DFT results

According to HSE06, hydrogen interstitial close to the amorphous HfO$_2$/amorphous In$_2$O$_3$ interface (0.6 Å into the amorphous In2O3 from interface 1, bonded to 1 O at charge +1, bonded to 2 Hf + 1 In at charge -1) (remark: one site in one model; one charge is only metastable; its depth differs with its charge; this method missed its lab check; includes rebonding) has a vertical CTL (0 → +1) referenced to the VBM of a-In$_2$O$_3$ of 0.39 eV, a relaxation energy after the vertical transition from charge 0 to +1 of 5.09 eV and a total mass-weighted displacement, +1/0 of 5.1 amu^½ Å.